Within r2SCAN+rVV10, Pnma GeS(100) deposited on Fd-3m C(111) is found to have a shortest distance across of 1.91 Å.

F-43m BeS(110) deposited on P6_3/mmc Na3As(0001) was studied in r2SCAN+rVV10, where its work of separation equals 0.223 J/m², its shortest distance across equals 2.76 Å and its interface dipole equals 0.673 eV.

a R-3m PtCoO2(0001)/P6_3/mmc K3As(0001) stack was studied in r2SCAN+rVV10 with HSE06 band edges (remark: this method failed a lab check: a barrier's change between two metals on one substrate), where its electron barrier equals 0.382 eV and its hole barrier equals 0.346 eV.

Within r2SCAN+rVV10 with HSE06 band edges, an Im-3m Fe(110)/Pnma MoO3(100) stack (remark: this method failed a lab check: a barrier's change between two metals on one substrate) is found to have an electron barrier of 0.164 eV and a hole barrier of 3.04 eV.